OH-terminated amorphous TiO2 (4.1 OH nm⁻²), tetrakis(dimethylamido)hafnium adsorbed on a full inhibitor layer of 3-hexyne (bound by hexyne + H* → C6H11*; 2.7 per nm²), in-plane cell area 1.46 nm², pressure of the gas 10 Pa / transition-state theory on HSE06-D3(BJ)//r2SCAN+rVV10 (remark: not checked against measurements; one patch of a glass that a learned potential made; with estimated vibrations) / log₁₀ of the equilibrium fractional surface coverage of the undissociated molecule at 250 °C, reactions excluded -9.5
4H-SiC in P63mc, B on C's site next to interstitial C, 4H polytype, charge 0, spin 1/2, on the quasi-cubic site of C, about Cs symmetry, nucleus: C with 4 Si at 1.84 to 1.91 Å, 2.62 Å from the atom with the most spin, mean of 2 alike / r2SCAN on HSE06 geometries (remark: this charge is never the stable one; in a test radical the isotropic part was over 25% off the all-electron value) / carbon-13 contact hyperfine coupling 22.0 MHz / axial component b of the carbon-13 hyperfine tensor (A∥ = a + 2b) 2.93 MHz
W-site Cr paired with a neighbouring Se vacancy in free-standing ML 2H-WSe2 / HSE (remark: a hybrid suits the metal reservoir poorly; a lower bound, as the guest's own compounds aren't counted; not checked against measurements) / neutral defect formation energy (W-rich, Cr from bcc Cr) 2.76 eV / neutral defect formation energy (Se-rich, Cr from bcc Cr) 1.78 eV
amorphous In-Ga mixed oxide with a molar In-to-Ga ratio of 3:1, Ga atom (bonded to 5 O; 3.35 Å from the defect) at an O vacancy (charge 0; the missing O was bonded to 3 In and 1 Ga; nearest metals Ga at 1.5 Å, In at 1.8 Å, In at 2.4 Å, In at 3.3 Å and Ga at 3.3 Å) / r²SCAN (remark: not checked against measurements; a learned potential made the glass; with the core hole its sign may differ) / initial-state chemical shift of the Ga 1s binding energy from its mean in the defect-free film 0.04 eV / Ga 1s binding energy shift without final-state effects, relative to the same atom in the absence of the defect -0.16 eV
the aqueous cleavage of the Si-N bond of Si(NH2)2F-NHSiH3 (a cluster model of silicon nitride) by HF with H3O⁺, 3 further explicit waters, etchant at 1 mol/L, its parts already together, associative path / r2SCAN-D4/SMD//B3LYP-D4 (remark: this method missed its lab check; in ωB97M-V/SMD it lies below a neighboring minimum, so is no barrier from that side) / Gibbs free energy of TS3 (H transfer) relative to the separated reactants at 25 °C -110.0 kJ/mol
(111)-oriented germanium in which every top surface atom carries one H atom, etch step (*Ge)GeHCl2 + HF(g) → *GeH + GeHCl2F(g) (HF breaking the last Ge-Ge back bond), simulation cell of 1.25 nm² / transition-state theory on rev-vdW-DF2//r2SCAN+rVV10 (remark: r2SCAN+rVV10 missed its lab check on barriers) / log10 of the reaction rate per free site in s⁻¹ from the gas phase at 1 Torr and 25 °C -24.2 / log10 of the reaction rate per free site in s⁻¹ from the gas phase at 1 Torr and 250 °C -12.6 / log10 of the reaction rate per free site in s⁻¹ from the gas phase at 1 Torr and 600 °C -6.3 / log10 k (k in s⁻¹, reaction from the adsorbed state, 25 °C) -19.0 / log10 k (k in s⁻¹, reaction from the adsorbed state, 250 °C) -5.9
an isolated pair of neutral Co atoms, lowest electronic state found, relative to the separate atoms / scalar-relativistic r2SCAN (remark: not checked against measurements) / pair potential V(r) at r = 0.25 Å 7821.5 eV / pair potential V(r) at r = 0.3 Å 5049.6 eV / pair potential V(r) at r = 0.35 Å 3439.6 eV / pair potential V(r) at r = 0.4 Å 2421.0 eV / pair potential V(r) at r = 0.45 Å 1658.0 eV / pair potential V(r) at r = 0.5 Å 1152.2 eV
gas-phase reaction Sn(hmds)2 + HF → SnF(hmds) + SiMe3(NHSiMe3), hmds: bis(trimethylsilyl)amido / ωB97M-V//PBE0-D3(BJ) (remark: not checked against measurements; the reactants first form a complex; the barrier from the reactants' complex may be much higher) / apparent enthalpy barrier of the single step at 298 K, relative to infinitely separated reactants -33.7 kJ/mol / Gibbs free energy of activation at 298 K and 1 bar (one step, relative to separated reactants) 10 kJ/mol / Gibbs free energy of activation at 500 K and 1 bar (one step, relative to separated reactants) 41 kJ/mol / Gibbs free energy of activation at 700 K and 1 bar (one step, relative to separated reactants) 72 kJ/mol
theta-aluminium oxide, vacancy-mediated nitrogen diffusion on the oxygen sublattice, path: the lowest for long-range travel along one line, charge +1 / HSE (remark: a rival form or path lies close; not checked against measurements) / lowest principal value of the migration dipole tensor, P_saddle − ⟨P_ground⟩ with the ground state averaged over its orientations (positive when it dilates the lattice) -22.6 eV / second-largest eigenvalue of the migration dipole tensor P_sad − ⟨P_gs⟩, ground state averaged over its orientations, positive sign for dilation 8.7 eV / largest principal value of the saddle-point elastic dipole tensor relative to the orientationally averaged ground-state dipole tensor (positive for lattice expansion) 12.4 eV
pair of neutral H and Mg atoms in vacuum, lowest electronic state found, relative to the separated-atom limit / scalar-relativistic CCSD(T) (remark: not checked against measurements) / pair potential V(r) at r = 0.25 Å 199.5 eV / pair potential V(r) at r = 0.3 Å 134.8 eV / pair potential V(r) at r = 0.35 Å 95.90 eV / pair potential V(r) at r = 0.4 Å 71.31 eV / pair potential V(r) at r = 0.45 Å 55.07 eV / pair potential V(r) at r = 0.5 Å 43.80 eV
substitutional N at the O site in a-InGaZnO with In:Ga:Zn = 4:2:3 / r²SCAN (remark: a learned potential made the glass; not checked against measurements, and a related check on crystals missed; the sites that gave a value needn't be typical) / site-to-site standard deviation of the oxygen vacancy filling energy (from ½N2, charge +2 → -1, E_F at the conduction band minimum) 0.73 eV
amorphous In-Ga-Zn oxide (In:Ga:Zn = 1:3:6), O atom (neighbours Ga at 1.90 Å (which has 3 O), Zn at 1.93 Å (4 O), Zn at 1.99 Å (4 O), Zn at 2.28 Å (5 O); 2.73 Å from the defect) at an O vacancy (charge +1; the missing O was bonded to 2 Ga and 1 Zn; nearest metals Ga at 1.8 Å, Zn at 2.2 Å, Ga at 2.3 Å, Zn at 3.1 Å and Ga at 3.1 Å) / LAK on r2SCAN geometries (remark: not checked against measurements; a learned potential made the glass; it may ionize in a larger cell; this form is never the stable one in HSE06) / ¹⁷O isotropic hyperfine coupling constant -78.0 MHz / ¹⁷O hyperfine tensor eigenvalue closest to zero -67.0 MHz / oxygen-17 principal hyperfine parameter A of intermediate magnitude -67.0 MHz / largest-magnitude principal value of the ¹⁷O hyperfine tensor -100 MHz
Si-terminated Mo3Si(110) with subsurface interstitial O, weakest-bound O at 4.4 atoms/nm² (3/cell), most stable subsurface site at depth ≤ 2.15 Å, others still adsorbed / rev-vdW-DF2 (remark: a host atom moved far off its site) / magnitude of the largest host-atom displacement from all O in the simulation cell 1.31 Å / host deformation energy E_def (per cell, all O atoms combined) 2.92 eV
tungsten disilicide (WSi2) in I4/mmm, aluminum atom occupying a tungsten lattice site (Al(W)) / RPBE + defect scattering theory (remark: not checked against measurements; only the initial slope, as a whole at.% may add far less; may not be converged with the cell's size; spin-orbit coupling would change it) / orientationally averaged specific residual resistivity (dilute limit) 122 μΩ cm per at.%
O-loss channel forming WF4⁻ in DEA to gaseous WOF4 / r2SCAN-D4//ωB97X-D3(BJ) (remark: not checked against measurements) / 0 K thermochemical limit for the reaction 5.60 eV
alpha-quartz silicon dioxide in P3221, aluminum–fluorine complex (Al(Si)–F(i)), charge +1, spin 1/2, about C1 symmetry, nucleus: F with 1 O at 1.41 Å, part of the defect, 2.98 Å from the atom with the most spin / r2SCAN on HSE06 geometries (remark: a lower, rearranged state exists; HSE06, which gave the structure, may spread the hole too far; in a test radical the isotropic part was over 25% off the all-electron value) / ¹⁹F isotropic hyperfine interaction A_iso -4.82 MHz / ¹⁹F axial hyperfine parameter (A∥ − a_iso)/2 0.62 MHz